| formula | symmetry | functional | electron density of states mass [m_e] | effective density of conduction states at 300 K [per cm³] | distance to the next conduction band of its spin [eV] | hole mass [m_e] | hole density of states mass [m_e] | effective density of valence states at 300 K [per cm³] |
|---|---|---|---|---|---|---|---|---|
| Cr9In7S24 | Cm, monoclinic | DFT (r2SCAN) | 0.70 | 1.5e+19 | 0.31 | 3.2 | 2.9 | 1.2e+20 |